Calculated properties

crystal & system & functional & remark & harmonic wavenumber [cm-1] \\
\hline
low-cristobalite SiO2(101) (single-silanol coverage: 4.9 nm⁻²) & band of the Hf-O stretch of OH bonded to Hf and O (mixed with the skeletal bend at O bonded to Hf and O; one mode per cell) at the reacting site after the step O-HfCl3* + H2O2 → O-HfCl2(OOH)* + HCl (earlier: HfCl4 binds at O-H and loses Cl as HCl), 1.6 nm² supercell & rev-vdW-DF2 & such values missed their lab check in r2SCAN+rVV10; the product may have lower forms; less sure, as it couples to atoms that were held & 301 \\